amorphous In₂O₃, In atom (bonded to 5 O; 2.67 Å from the defect) at interstitial H (charge -1; as a hydroxyl; nearest metals In at 2.7 Å, In at 2.7 Å, In at 2.8 Å, In at 3.0 Å and In at 3.1 Å) by r2SCAN meta-GGA (remark: not checked against measurements; a learned potential made the glass; it may ionize in a larger cell; metals trap two of the electrons, and in HSE06 such forms are almost never as stable as charge +1; without the cell's charged background, about 0.2 eV higher per unit of positive charge; with the core hole its sign may differ) -> initial-state chemical shift of the In 1s binding energy from its mean in the defect-free film 0.42 eV, ΔEB(In 1s, initial state) with respect to the same site in the defect-free cell 0.24 eV
amorphous InGaZnO4 of low density (4.75 g/cm³), In atom (bonded to 4 O; 2.54 Å from the defect) at interstitial H (charge +1; as a hydroxyl; nearest metals In at 2.5 Å, In at 2.5 Å, Zn at 2.6 Å, In at 2.7 Å and In at 2.7 Å) by r2SCAN meta-GGA (remark: not checked against measurements; a learned potential made the glass; without the cell's charged background, about 0.2 eV higher per unit of positive charge; with the core hole its sign may differ) -> initial-state chemical shift of the In 1s binding energy from its mean in the defect-free film 0.03 eV, ΔEB(In 1s, initial state) with respect to the same site in the defect-free cell 0.41 eV
amorphous phase of In-Ga-Zn-O with 1:1:4 cation stoichiometry, In atom (bonded to 5 O; 2.65 Å from the defect) at interstitial H (charge +1; as a hydroxyl; nearest metals Zn at 2.3 Å, Zn at 2.4 Å, Zn at 2.5 Å, Zn at 2.6 Å and In at 2.7 Å) by r2SCAN meta-GGA (remark: not checked against measurements; a learned potential made the glass; without the cell's charged background, about 0.2 eV higher per unit of positive charge; with the core hole its sign may differ) -> initial-state chemical shift of the In 1s binding energy from its mean in the defect-free film 0.08 eV, ΔEB(In 1s, initial state) with respect to the same site in the defect-free cell 0.45 eV
amorphous In-Ga-O with In:Ga = 1:1, In atom (bonded to 5 O and 1 H; to 6 O without the defect; 2.21 Å from the defect) at an O vacancy holding two H (charge 0; as two H on metals; the missing O was bonded to 2 In and 1 Ga; nearest metals Ga at 1.9 Å, In at 2.1 Å, In at 2.2 Å, Ga at 3.6 Å and In at 3.7 Å) by r2SCAN meta-GGA (remark: not checked against measurements; a learned potential made the glass; with the core hole its sign may differ) -> initial-state chemical shift of the In 1s binding energy from its mean in the defect-free film 0.12 eV, ΔEB(In 1s, initial state) with respect to the same site in the defect-free cell 0.62 eV
amorphous phase of In-Ga-Zn-O with 2:1:1 cation stoichiometry, In atom (bonded to 5 O; 3.24 Å from the defect) at an O vacancy (charge 0; the missing O was bonded to 1 In and 2 Ga; nearest metals Ga at 1.6 Å, Ga at 1.6 Å, In at 2.1 Å, Zn at 3.2 Å and In at 3.2 Å) by r2SCAN meta-GGA (remark: not checked against measurements; a learned potential made the glass; with the core hole its sign may differ) -> initial-state chemical shift of the In 1s binding energy from its mean in the defect-free film 0.07 eV, ΔEB(In 1s, initial state) with respect to the same site in the defect-free cell -0.09 eV
amorphous In-Ga-O with In:Ga = 1:5, In atom (bonded to 5 O; 2.63 Å from the defect) at interstitial H (charge -1; as a hydroxyl; nearest metals Ga at 2.4 Å, Ga at 2.4 Å, In at 2.5 Å, In at 2.6 Å and Ga at 3.0 Å) by r2SCAN meta-GGA (remark: not checked against measurements; a learned potential made the glass; metals trap two of the electrons, and in HSE06 such forms are almost never as stable as charge +1; without the cell's charged background, about 0.2 eV higher per unit of positive charge; with the core hole its sign may differ) -> initial-state chemical shift of the In 1s binding energy from its mean in the defect-free film 0.19 eV, ΔEB(In 1s, initial state) with respect to the same site in the defect-free cell -0.15 eV
amorphous phase of In-Ga-Zn-O with 4:1:1 cation stoichiometry, In atom (bonded to 6 O; 3.23 Å from the defect) at an O vacancy holding one H (charge -1; as H on metal; the missing O was bonded to 4 In; nearest metals Ga at 1.7 Å, In at 1.7 Å, In at 1.8 Å, In at 3.2 Å and Zn at 3.6 Å) by r2SCAN meta-GGA (remark: not checked against measurements; a learned potential made the glass; it may ionize in a larger cell; metals trap two of the electrons, and in HSE06 such forms are almost never as stable as charge +1; without the cell's charged background, about 0.2 eV higher per unit of positive charge; with the core hole its sign may differ) -> initial-state chemical shift of the In 1s binding energy from its mean in the defect-free film -0.01 eV, ΔEB(In 1s, initial state) with respect to the same site in the defect-free cell 0.03 eV
amorphous In-Ga-Zn oxide (In:Ga:Zn = 5:1:3), In atom (bonded to 6 O; 2.60 Å from the defect) at interstitial H (charge +1; as a hydroxyl; nearest metals Zn at 2.3 Å, Zn at 2.6 Å, In at 2.6 Å, In at 2.6 Å and Ga at 2.8 Å) by r2SCAN meta-GGA (remark: not checked against measurements; a learned potential made the glass; without the cell's charged background, about 0.2 eV higher per unit of positive charge; with the core hole its sign may differ) -> initial-state chemical shift of the In 1s binding energy from its mean in the defect-free film -0.29 eV, ΔEB(In 1s, initial state) with respect to the same site in the defect-free cell -0.12 eV
amorphous phase of In-Ga-Zn-O with 1:2:1 cation stoichiometry, In atom (bonded to 5 O; 3.76 Å from the defect) at interstitial H (charge -1; as a hydroxyl; nearest metals Ga at 2.4 Å, Zn at 2.5 Å, Zn at 2.5 Å, In at 2.6 Å and Ga at 2.8 Å) by r2SCAN meta-GGA (remark: not checked against measurements; a learned potential made the glass; metals trap two of the electrons, and in HSE06 such forms are almost never as stable as charge +1; without the cell's charged background, about 0.2 eV higher per unit of positive charge; with the core hole its sign may differ) -> initial-state chemical shift of the In 1s binding energy from its mean in the defect-free film -0.30 eV, ΔEB(In 1s, initial state) with respect to the same site in the defect-free cell 0.09 eV
amorphous phase of In-Ga-Zn-O with 5:1:6 cation stoichiometry, In atom (bonded to 5 O; 3.52 Å from the defect) at an O vacancy (charge 0; the missing O was bonded to 1 In and 3 Zn; nearest metals In at 1.5 Å, Zn at 1.5 Å, Zn at 2.4 Å, Zn at 2.9 Å and In at 3.5 Å) by r2SCAN meta-GGA (remark: not checked against measurements; a learned potential made the glass; it may ionize in a larger cell; with the core hole its sign may differ) -> initial-state chemical shift of the In 1s binding energy from its mean in the defect-free film -0.02 eV, ΔEB(In 1s, initial state) with respect to the same site in the defect-free cell -0.01 eV
amorphous phase of In-Ga-Zn-O with 4:2:3 cation stoichiometry, In atom (neighbours O at 2.12, 2.14, 2.21, 2.28 and 2.37 Å; H at 1.82 Å; nearest metal Zn at 3.06 Å; 1.82 Å from the defect) at interstitial H (charge -1; as H on metal; nearest metals In at 1.8 Å, In at 2.0 Å, Ga at 2.1 Å, In at 2.6 Å and In at 3.5 Å) by r2SCAN meta-GGA (remark: not checked against measurements; a learned potential made the glass; usually not the lowest form at this charge; without the cell's charged background, about 0.2 eV higher per unit of positive charge; with the core hole its sign may differ) -> initial-state chemical shift of the In 1s binding energy from its mean in the defect-free film -0.04 eV, ΔEB(In 1s, initial state) with respect to the same site in the defect-free cell -0.21 eV
amorphous phase of In-Ga-Zn-O with 3:1:1 cation stoichiometry, In atom (bonded to 5 O; to 6 O without the defect; 2.59 Å from the defect) at an O vacancy (charge 0; the missing O was bonded to 4 In; nearest metals In at 1.9 Å, In at 2.0 Å, In at 2.6 Å, In at 2.6 Å and In at 3.6 Å) by r2SCAN meta-GGA (remark: not checked against measurements; a learned potential made the glass; with the core hole its sign may differ) -> initial-state chemical shift of the In 1s binding energy from its mean in the defect-free film 0.60 eV, ΔEB(In 1s, initial state) with respect to the same site in the defect-free cell 0.15 eV
amorphous In-Zn-O with In:Zn = 5:1, In atom (bonded to 5 O; 2.70 Å from the defect) at interstitial H (charge -1; as H on metal; nearest metals In at 2.0 Å, In at 2.0 Å, In at 2.7 Å, In at 3.1 Å and In at 3.2 Å) by r2SCAN meta-GGA (remark: not checked against measurements; a learned potential made the glass; usually not the lowest form at this charge; includes a lasting rearrangement of the glass; without the cell's charged background, about 0.2 eV higher per unit of positive charge; with the core hole its sign may differ) -> initial-state chemical shift of the In 1s binding energy from its mean in the defect-free film -0.01 eV, ΔEB(In 1s, initial state) with respect to the same site in the defect-free cell 0.20 eV
amorphous In-Ga-Zn oxide (In:Ga:Zn = 3:1:2), In atom (bonded to 6 O; 3.43 Å from the defect) at interstitial H (charge -1; as H on metal; nearest metals Ga at 1.8 Å, In at 1.8 Å, Zn at 2.9 Å, In at 3.0 Å and In at 3.3 Å) by r2SCAN meta-GGA (remark: not checked against measurements; a learned potential made the glass; usually not the lowest form at this charge; without the cell's charged background, about 0.2 eV higher per unit of positive charge; with the core hole its sign may differ) -> initial-state chemical shift of the In 1s binding energy from its mean in the defect-free film -0.38 eV, ΔEB(In 1s, initial state) with respect to the same site in the defect-free cell -0.32 eV
amorphous In-Ga-Zn oxide (In:Ga:Zn = 3:2:1), In atom (with a share of the trapped electrons; neighbours O at 2.20, 2.21, 2.30, 2.31 and 2.33 Å; nearest metal In at 2.85 Å; 4.74 Å from the defect) at interstitial H (charge -1; as a hydroxyl; nearest metals Zn at 2.6 Å, Ga at 2.6 Å, In at 2.8 Å, Ga at 2.9 Å and Zn at 3.3 Å) by r2SCAN meta-GGA (remark: not checked against measurements; a learned potential made the glass; metals trap two of the electrons, and in HSE06 such forms are almost never as stable as charge +1; includes a lasting rearrangement of the glass; without the cell's charged background, about 0.2 eV higher per unit of positive charge; with the core hole its sign may differ) -> initial-state chemical shift of the In 1s binding energy from its mean in the defect-free film 0.07 eV, ΔEB(In 1s, initial state) with respect to the same site in the defect-free cell 0.39 eV
amorphous phase of In-Ga-Zn-O with 10:1:1 cation stoichiometry, In atom (bonded to 4 O and 1 H; to 5 O without the defect; 2.08 Å from the defect) at an O vacancy holding one H (charge -1; as H on metal; the missing O was bonded to 3 In; nearest metals In at 2.1 Å, In at 2.1 Å, In at 3.1 Å, In at 3.6 Å and Ga at 3.7 Å) by r2SCAN meta-GGA (remark: not checked against measurements; a learned potential made the glass; it may ionize in a larger cell; metals trap two of the electrons, and in HSE06 such forms are almost never as stable as charge +1; includes a lasting rearrangement of the glass; without the cell's charged background, about 0.2 eV higher per unit of positive charge; with the core hole its sign may differ) -> initial-state chemical shift of the In 1s binding energy from its mean in the defect-free film 0.30 eV, ΔEB(In 1s, initial state) with respect to the same site in the defect-free cell 0.47 eV
amorphous In-Zn-O with In:Zn = 1:1, In atom (bonded to 5 O; to 6 O without the defect; 2.18 Å from the defect) at an O vacancy (charge 0; the missing O was bonded to 3 In and 1 Zn; nearest metals Zn at 1.9 Å, In at 2.1 Å, In at 2.2 Å, In at 2.7 Å and Zn at 3.3 Å) by r2SCAN meta-GGA (remark: not checked against measurements; a learned potential made the glass; the structure isn't a minimum in HSE06; it may ionize in a larger cell; with the core hole its sign may differ) -> initial-state chemical shift of the In 1s binding energy from its mean in the defect-free film 0.04 eV, ΔEB(In 1s, initial state) with respect to the same site in the defect-free cell 0.48 eV